{"formula": "SrNb2O4", "sg": "Pbcm", "xc": "r2SCAN+rVV10", "bulk modulus [GPa]": 164}
{"formula": "BiNi2Te2", "sg": "P63/mmc", "xc": "r2SCAN+rVV10", "bulk modulus [GPa]": 50}